| formula | symmetry | case | method | remark | result | lab value |
|---|---|---|---|---|---|---|
| Co5Pd | P-3m1 | (10-10) surface, 4.4 Å film | HSE06 | - | theoretical band gap 0.00 eV | - |
| AgCuIn2Te4 | I-42m | Zn substituting for Ag, 1 in 4 | vdW-DF3-opt2 | doubtful: it includes the strain energy of another functional's geometry | substitutional energy -0.11 eV | - |
| trigonal MoRh2Zr3 | P-3m1, trigonal | Pd on the Rh site (Pd_Rh) (site 1 of 3), 1 out of 12 | r2SCAN | - | density of states N(E) averaged over approximately E_F ± 0.4 eV 0.554 states/eV per atom | - |
| hexagonal Ge2NiTa6 | P-62m, hexagonal | - | LDA | doubtful: the average over energy may be far from the value at the Fermi level itself, and can even change the other way | density of states N(E) averaged over approximately E_F ± 0.4 eV 0.613 states/eV per atom | - |
| cubic AlMnPtRh(110) surface | F-43m, cubic | 8.6-Å-thick slab | WC | - | density of states N(E) averaged over approximately E_F ± 0.2 eV 0.470 states/eV per atom; spin polarization P close to the Fermi level 2.44 %; largest atomic spin magnetic moment 3.788 μB | - |
| orthorhombic GeIrY(110) surface | Pnma, orthorhombic | 5.4-Å-thick slab | HSE06 | - | theoretical band gap 0.00 eV | - |
| hexagonal CaH6LuNa | P-6, hexagonal | - | r2SCAN | - | a-axis length 5.749 Å; lattice constant c 3.382 Å | - |
| PtTe6V2 | - | neutral Pt-on-vanadium antisite defect (Pt_V) in a sheet, supercell size: 27 atoms | PBEsol | - | density of states N(E) averaged over approximately E_F ± 0.4 eV 0.536 states/eV per atom; largest atomic spin magnetic moment 0.000 μB | - |
| tetragonal AgRh2Sc3(110) surface | P4/mmm, tetragonal | 4.5-Å-thick slab | r2SCAN | - | surface energy 1.39 J m-2 | - |
| trigonal Cr2FeO8Sr | P-3, trigonal | - | r2SCAN | - | a-axis length 5.404 Å; lattice constant c 6.754 Å | - |
| Mg2SeTe | R3m | (11-20) surface, 15.3 Å film | HSE12 | - | theoretical band gap 3.27 eV | - |
| tetragonal Ag2Cu(100) surface | P4/nmm, tetragonal | 9.9-Å-thick slab | HSE06 | doubtful: it includes the strain energy of another functional's geometry | surface energy 1.00 J m-2 | - |
| monoclinic AgCNS | P21/m, monoclinic | - | SevenNet-l3i5+D3(BJ) (machine-learned potential) | - | E_form 0.23 eV per atom | AgCNS (thiocyanate, C2/c): formation enthalpy = 21 kcal/mol, or 0.228 eV/atom (298 K) |
| hexagonal KO2Sc(11-20) surface | P63/mmc, hexagonal | 6.4-Å-thick slab | r2SCAN | - | theoretical minimum vertical band gap 3.172 eV | - |
| tetragonal LaSeSn(100) surface | P4/nmm, tetragonal | 16.7-Å-thick slab | HSE12 | - | theoretical band gap 0.00 eV | - |
| trigonal GeS2Se6Sn3 | P3m1, trigonal | neutral S-on-Se antisite defect (S_Se) (site 2 of 6), relative to the pure elements, supercell of 36 atoms | rev-vdW-DF2 | - | E_form -0.31 eV | - |
| tetragonal Ag4AuCuN2Te8 | P-4, tetragonal | - | r2SCAN | - | E_form 0.34 eV per atom | - |
| tetragonal FeSiY(100) surface | P4/nmm, tetragonal | 10.0-Å-thick slab | PBEsol | - | net magnetic moment μ 0.25 μB per atom | - |
| CsLaSTe | R3m | (11-20) surface, 11.2 Å film | HSE06 | - | theoretical minimum vertical band gap 2.380 eV | - |
| trigonal Al2InN4Sc | P3m1, trigonal | neutral missing Al atom (v_Al) (site 3 of 4), supercell size: 48 atoms | r2SCAN | - | net μ_spin per cell 2.999 μB; largest atomic spin magnetic moment 0.618 μB | - |
| orthorhombic Ag2ScZn | Cmcm, orthorhombic | - | LDA | - | density of states N(E) averaged over approximately E_F ± 0.2 eV 0.609 states/eV per atom | - |
| triclinic As3Fe4PSe4 | P1, triclinic | - | HSE06 | - | density 7.301 g/cm³; mean nearest-neighbour distance 2.308 Å; a-axis length 5.804 Å; lattice parameter b 5.795 Å; lattice constant c 5.845 Å; mean P–neighbor distance (4 nearest neighbors) 2.355 Å | - |
| tetragonal AgCa3In2(110) surface | P4/mmm, tetragonal | 13.1-Å-thick slab | vdW-DF-cx | - | work function Φ 3.32 eV | - |
| monoclinic N5Nb2Zr3(110) surface | C2/m, monoclinic | 12.0-Å-thick slab | HSE06 | - | theoretical band gap 0.00 eV | - |
| PdSe | P42/mmc | As substituting for Se, 12.5% As | r2SCAN | - | a-axis length 3.726 Å; lattice constant c 6.354 Å; average of the 4 shortest interatomic distances from the doping site 2.411 Å; atomic volume change ΔΩ/Ω_0 0.804 % | - |
| cubic AsBa2O6Sc | Fm-3m, cubic | Ge on the As site (Ge_As), 1 out of 4 | r2SCAN | doubtful | net μ_spin per cell 0.330 μB; largest atomic spin magnetic moment 0.030 μB | - |
| monoclinic As3BiS6 | P21/m, monoclinic | Te on the S site (Te_S) (site 1 of 6), 1 out of 24 | HSE06+D3(BJ) | - | theoretical largest gap near E_F 1.359 eV; theoretical HOMO-LUMO energy gap ΔE_HL 1.359 eV | - |
| GeK2MgSe4 | - | film, in (100) orientation,, ca. 12 Å thick, in the ordered crystal's own setting | PBEsol | - | electron affinity χ 3.73 eV | - |
| trigonal AlAs3In2(10-10) surface | P-3m1, trigonal | 16.9-Å-thick slab | MS1 | - | work function Φ 4.41 eV | - |
| tetragonal Se4Ti5 | I4/m, tetragonal | Ir on the Ti site (Ir_Ti) (12-fold site), 1 out of 15 | PBEsol | - | substitutional energy 0.85 eV | - |
| tetragonal Al2InPo4Tl | I422, tetragonal | - | HSE06 | - | E_form -0.35 eV per atom | - |
| trigonal AsCNbZr(11-20) surface | P-3m1, trigonal | 8.4-Å-thick slab | HSE06 | - | theoretical band gap 0.00 eV | - |